Computed values

## Rb2CuAuF6 (I4/mmm)
r2SCAN results
Vzz(Au): 10.4 ×10²¹ V/m²
asymmetry parameter of the electric field gradient at Au: 0.31
magnitude of the Au quadrupole coupling constant: 137 MHz
highest Au NQR frequency: 69.7 MHz

## rhombohedral Sr2IrAl2 intermetallic (R-3m)
r2SCAN results
Vzz(Sr): -1.12 ×10²¹ V/m²
asymmetry parameter of the electric field gradient at Sr: 0.00
magnitude of the Sr quadrupole coupling constant: 8.26 MHz
highest Sr NQR frequency: 1.38 MHz
Vzz(Ir): 13.1 ×10²¹ V/m²
asymmetry parameter of the electric field gradient at Ir: 0.00

## monoclinic Zr5TiNi6 intermetallic (C2/m)
r2SCAN results
energy above the convex hull: 43 meV/atom
crystal binding energy relative to isolated atoms: 5.49 eV atom⁻¹
density of states at the Fermi level: 0.74 per eV per atom
unrenormalised electronic heat capacity coefficient: 21.0 mJ/(mol K²)
ρ_calc: 7.39 g/cc

## monoclinic sodium mercury fluoride (NaHg2F8) (C2/m)
r2SCAN+rVV10 results
Vzz(Hg): 15.1 ×10²¹ V/m²
asymmetry parameter of the electric field gradient at Hg: 0.19

## rock-salt LaP (Fm-3m), Si on P's site, in the growth that favours it most
r2SCAN+rVV10 with HSE06 band edges results
defect formation energy at the valence band maximum (q = +1): 1.10 eV

## monoclinic Pb2HgO2I2 (C2/m)
r2SCAN+rVV10 results
square root of the per-axis mean-square displacement (MSD) of Pb at 298 K: 0.118 Å
square root of the per-axis mean-square displacement (MSD) of Hg at 298 K: 0.119 Å
square root of the per-axis mean-square displacement (MSD) of O at 298 K: 0.112 Å

## CeIr2 (Fd-3m)
r2SCAN results
Vzz(Ir): -24.0 ×10²¹ V/m²
asymmetry parameter of the electric field gradient at Ir: 0.00
magnitude of the Ir quadrupole coupling constant: 473 MHz
highest Ir NQR frequency: 237 MHz

## tetragonal Sr4ZnAl intermetallic (P4/mmm)
r2SCAN results
net magnetic moment μ: 0.00 μB/atom

## tetragonal calcium nickel phosphide (CaNi2P2) (I4/mmm)
r2SCAN results
energy of the lowest-lying plasmon: 16.59 eV
hyperbolic bandwidth: 0.00 eV

## interface between TiN(001) and α-cristobalite-structured SiO2(111)
r2SCAN+rVV10 results
remark: this method failed a lab check: a work of adhesion's change between two substrates
W_sep: 0.82 J m⁻²
min(W_sep, 2γ_metal): 0.82 J m⁻²
Young's contact angle: 123 deg

## tetragonal aluminum tungsten oxide (Al2WO6) (P42/mnm), neutral W-site vacancy (V_W), W-rich
r2SCAN results
unrelaxed E_form: 18.29 eV

## tetragonal Sc3Ru2Pd intermetallic (P4/mmm)
r2SCAN results
hyperbolic bandwidth: 0.00 eV

## rhombohedral lead tin telluride (PbSnTe2) (R-3m), Te-site vacancy (V_Te)
HSE06 results
remark: further charges may be stable
(0/+2) transition level above the valence band: 0.46 eV
(0/+2) transition level below the conduction band: 0.20 eV

## orthorhombic Ir2PdAl8 intermetallic (Immm)
r2SCAN results
Vzz(Ir): 10.9 ×10²¹ V/m²
asymmetry parameter of the electric field gradient at Ir: 0.04
magnitude of the Ir quadrupole coupling constant: 215 MHz
highest Ir NQR frequency: 107 MHz

## tetragonal barium yttrium tantalate, substitutional W on the Ta site (W_Ta)
r2SCAN with HSE06 band edges results
remark: further charges may be stable
(0/+1) donor level above the valence band: 4.04 eV
donor ionization energy (0/+1): 1.02 eV
acceptor ionization energy (−1/0): 4.44 eV
(−1/0) acceptor level below the conduction band: 0.62 eV
(−2/−1) double acceptor level above the valence band: 4.85 eV
(−2/−1) double acceptor level below the conduction band: 0.21 eV

## monoclinic Tl2AuAsSe4 (C2)
r2SCAN+rVV10 results
Vzz(Au): -34.5 ×10²¹ V/m²
asymmetry parameter of the electric field gradient at Au: 0.12
magnitude of the Au quadrupole coupling constant: 456 MHz
highest Au NQR frequency: 229 MHz

## C4H8Cl3MnN (Cmc21)
r2SCAN results
θCW: -107 K

## monoclinic lithium lutetium iridium oxide (LiLu2IrO6) (P21/c)
r2SCAN results
asymmetry parameter of the electric field gradient at Li: 0.11

## YFeAl (Imma)
r2SCAN + spin-orbit coupling results
magnetocrystalline anisotropy constant: 0.13 MJ/m³
magnetic anisotropy ΔE: 0.046 meV per magnetic atom

## monoclinic Sr4IrIn intermetallic (C2/c), 193Ir Mössbauer resonance
r2SCAN results
electric quadrupole splitting at the iridium nucleus: -4.62 mm/s
Vzz(Ir): -29.8 ×10²¹ V/m²
asymmetry parameter of the electric field gradient at Ir: 0.16

## lithium sodalite (Li4Al3Si3O12Cl)
r2SCAN results
largest component of the Pockels tensor: 0.14 pm/V
largest product of the cubed refractive index and the Pockels coefficient: 0.51 pm/V
maximum electro-optic figure of merit n³r/ε (ε along the field): 0.10 pm/V

## ZnGeAs2(100) [I-42d] deposited on Si3Ge(110) [P-4m2] [diamond structure (100)], fit 3
r2SCAN+rVV10 results
remark: not checked against measurements
valence band offset ΔEv (positive if lower in Si3Ge): 0.30 eV
conduction band offset ΔEc (positive if lower in Si3Ge): 0.44 eV

## monoclinic palladium tin selenide (PdSnSe3) (C2/m), positive charge carriers (holes)
r2SCAN + spin-orbit coupling results
remark: The undoped crystal's own electrons and holes change the coefficient by 10 μV/K or more up to 10¹⁹ per cm³ at 900 K, and the second set's often at heavier doping and lower temperature too. Those values hang on the gap, and on giving electrons and holes the same relaxation time. r2SCAN usually makes a gap too narrow
Seebeck coefficient S at T = 300 K and doping concentration 1e+21 cm⁻³: 31 uV/K

## amorphous Sb56Se44
r2SCAN results
remark: a learned potential made the glass
low-frequency dielectric constant: 31.048

## orthorhombic Al5O3N3 (Pmm2)
r2SCAN results
remark: signs depend on the cell's orientation
electronic EO coefficient r13^el: 0.06 pm/V
electronic EO coefficient r23^el: -0.03 pm/V
electronic EO coefficient r51^el: 0.06 pm/V
electronic EO coefficient r42^el: -0.03 pm/V

## trigonal barium magnesium phosphide (BaMg2P2) (P-3m1), Mg antisite on the Ba site (Mg_Ba)
r2SCAN+rVV10 with HSE06 band edges results
remark: further charges may be stable
(0/+2) transition level above the valence band: 0.01 eV

## tetragonal Sc5Co2Cu intermetallic (I4/mcm)
r2SCAN + spin-orbit coupling results
magnetocrystalline anisotropy constant: 0.12 MJ/m³
magnetic anisotropy ΔE: 0.056 meV per magnetic atom

## hexagonal silver magnesium fluoride (Ag5Mg3F12) (P-62m)
r2SCAN results
Curie temperature: 28 K
T_MFA: 50 K
θCW: 50 K
spin wave (SW) bandwidth WSW: 386 meV
spin wave stiffness parameter Dsw: 199 meV Å²
exchange constant A: 0.25 pJ/m

## amorphous O-Zn-Sn (20 at.% Zn and 20 at.% Sn, balance O), interstitial Co (Co_i), mean over sites, Fermi level at the valence band's top, against fcc Co
r2SCAN results
remark: the same calculation in HSE06 failed its lab check; a learned potential made the glass; only 3 of 6 sites gave a value
formation energy for q = +1: 0.05 eV

## rhombohedral yttrium niobium chloride (YNb6Cl18) (R-3)
HSE06 results
calculated Eg^dir: 0.73 eV

## rhombohedral calcium scandium titanium oxide (CaSc2TiO6) (R3), Ti antisite on the Sc site (Ti_Sc), site 3a at 0 0 0.22
DD-RSH-CAM results
remark: further charges may be stable
donor ionization energy (0/+1): 1.82 eV

## tetragonal AgCuHgGeS4 (I-4)
GW (G0W0 from HSE06) results
calculated VBM–CBM gap: 1.32 eV